Calculated properties

Formula & Space group & System & Method & Result \\
\hline
NaNi$_2$GaO$_6$ & Pmm2 & - & r²SCAN+U+rVV10 & mass per unit volume 4.45 g/cm3; energy above the lowest-energy combination of other phases 81 meV/atom \\
wurtzite AlSb & P63mc & (10-13) surface & r2SCAN meta-GGA & surface energy per unit area 0.69 J/m2 \\